DFT results

WTeS on MoTe2 by HSE06 with r²SCAN's spin-orbit shift -> theoretical band gap Eg of MoTe2 1.37 eV, theoretical band gap Eg of WTeS 1.65 eV
monolayer Mo0.5W0.5Te2 stacked on monolayer MoTe2 by HSE06 with r²SCAN's spin-orbit shift -> theoretical band gap Eg of MoTe2 1.37 eV, theoretical band gap Eg of Mo0.5W0.5Te2 1.29 eV
monolayer GeS stacked on monolayer MgPSe3 by HSE06 with r²SCAN's spin-orbit shift -> theoretical band gap Eg of MgPSe3 3.04 eV, theoretical band gap Eg of GeS 2.38 eV
monolayer CaFI stacked on monolayer ZrSSe by HSE06 with r²SCAN's spin-orbit shift -> theoretical band gap Eg of ZrSSe 1.38 eV, theoretical band gap Eg of CaFI 5.25 eV
monolayer SnSe2 stacked on monolayer MgAl2S4 by HSE06 with r²SCAN's spin-orbit shift -> theoretical band gap Eg of MgAl2S4 3.02 eV, theoretical band gap Eg of SnSe2 1.45 eV
monolayer Bi2Te2Se stacked on monolayer MgAl2S4 by HSE06 with r²SCAN's spin-orbit shift -> theoretical band gap Eg of MgAl2S4 3.02 eV
monolayer ZrNBr stacked on monolayer GeS by HSE06 with r²SCAN's spin-orbit shift -> theoretical band gap Eg of GeS 2.38 eV, theoretical band gap Eg of ZrNBr 2.58 eV
monolayer WTeSe stacked on monolayer PtTeSe by HSE06 with r²SCAN's spin-orbit shift -> theoretical band gap Eg of PtTeSe 1.13 eV, theoretical band gap Eg of WTeSe 1.49 eV
monolayer WSTe stacked on monolayer MoTeS by HSE06 with r²SCAN's spin-orbit shift (remark: unreliable, as it has next to no gap) -> theoretical band gap Eg of MoTeS 1.49 eV, theoretical band gap Eg of WSTe 1.65 eV
monolayer WS2 stacked on monolayer ZrS3 by HSE06 with r²SCAN's spin-orbit shift -> theoretical band gap Eg of ZrS3 2.01 eV, theoretical band gap Eg of WS2 2.04 eV
monolayer Mo0.75W0.25S2 stacked on monolayer BiTeBr by HSE06 with r²SCAN's spin-orbit shift -> theoretical band gap Eg of BiTeBr 1.41 eV, theoretical band gap Eg of Mo0.75W0.25S2 2.06 eV
monolayer MgAl2Se4 stacked on monolayer MoSe2 by HSE06 with r²SCAN's spin-orbit shift -> theoretical band gap Eg of MoSe2 1.79 eV, theoretical band gap Eg of MgAl2Se4 2.10 eV
monolayer PtSe2 stacked on monolayer SnS2 by HSE06 with r²SCAN's spin-orbit shift -> theoretical band gap Eg of SnS2 2.46 eV, theoretical band gap Eg of PtSe2 1.74 eV
CF on BiTeCl by HSE06 with r²SCAN's spin-orbit shift -> theoretical band gap Eg of BiTeCl 1.54 eV, theoretical band gap Eg of CF 4.91 eV
monolayer WTe2 stacked on monolayer ZrS2 by HSE06 with r²SCAN's spin-orbit shift (remark: unreliable, as it has next to no gap) -> theoretical band gap Eg of ZrS2 1.98 eV, theoretical band gap Eg of WTe2 1.14 eV
monolayer Cu2WS4 stacked on monolayer WSeS by HSE06 with r²SCAN's spin-orbit shift -> theoretical band gap Eg of WSeS 1.90 eV, theoretical band gap Eg of Cu2WS4 2.48 eV
monolayer Mo0.5W0.5Te2 stacked on monolayer WSe2 by HSE06 with r²SCAN's spin-orbit shift -> theoretical band gap Eg of WSe2 1.72 eV, theoretical band gap Eg of Mo0.5W0.5Te2 1.29 eV
monolayer GaTe stacked on monolayer PtSe2 by HSE06 with r²SCAN's spin-orbit shift -> theoretical band gap Eg of PtSe2 1.74 eV, theoretical band gap Eg of GaTe 2.11 eV
MgBr2 on PtO2 by HSE06 with r²SCAN's spin-orbit shift -> theoretical band gap Eg of PtO2 3.43 eV, theoretical band gap Eg of MgBr2 5.90 eV
SnSe2 on ZrS3 by HSE06 with r²SCAN's spin-orbit shift -> theoretical band gap Eg of ZrS3 2.01 eV, theoretical band gap Eg of SnSe2 1.45 eV
PtO2 on In2Se3-oct by HSE06 with r²SCAN's spin-orbit shift -> theoretical band gap Eg of In2Se3-oct 1.50 eV, theoretical band gap Eg of PtO2 3.43 eV
monolayer SnO stacked on monolayer WSSe by HSE06 with r²SCAN's spin-orbit shift -> theoretical band gap Eg of WSSe 1.90 eV, theoretical band gap Eg of SnO 3.96 eV
monolayer TeO2 stacked on monolayer phosphorene by HSE06 with r²SCAN's spin-orbit shift -> theoretical band gap Eg of phosphorene 1.55 eV, theoretical band gap Eg of TeO2 3.67 eV
monolayer BiOI stacked on monolayer WSi2N4 by HSE06 with r²SCAN's spin-orbit shift -> theoretical band gap Eg of WSi2N4 2.73 eV, theoretical band gap Eg of BiOI 2.01 eV
ZrNCl on PtTeS by HSE06 with r²SCAN's spin-orbit shift -> theoretical band gap Eg of PtTeS 1.23 eV, theoretical band gap Eg of ZrNCl 2.88 eV
monolayer ZrNI stacked on monolayer MoTeSe by HSE06 with r²SCAN's spin-orbit shift -> theoretical band gap Eg of MoTeSe 1.59 eV, theoretical band gap Eg of ZrNI 1.17 eV
monolayer YOI stacked on monolayer SnS2 by HSE06 with r²SCAN's spin-orbit shift -> theoretical band gap Eg of SnS2 2.46 eV, theoretical band gap Eg of YOI 4.44 eV
monolayer WSSe stacked on monolayer BiTeI by HSE06 with r²SCAN's spin-orbit shift -> theoretical band gap Eg of BiTeI 1.17 eV, theoretical band gap Eg of WSSe 1.90 eV
SiH on GeH by HSE06 with r²SCAN's spin-orbit shift -> theoretical band gap Eg of GeH 1.95 eV, theoretical band gap Eg of SiH 2.91 eV
WTeS on WSSe by HSE06 with r²SCAN's spin-orbit shift -> theoretical band gap Eg of WSSe 1.90 eV, theoretical band gap Eg of WTeS 1.65 eV
GaS on MoTeS by HSE06 with r²SCAN's spin-orbit shift -> theoretical band gap Eg of MoTeS 1.49 eV, theoretical band gap Eg of GaS 3.30 eV
monolayer GaSe stacked on monolayer MoO3 by HSE06 with r²SCAN's spin-orbit shift (remark: unreliable, as it has next to no gap) -> theoretical band gap Eg of MoO3 3.04 eV, theoretical band gap Eg of GaSe 2.98 eV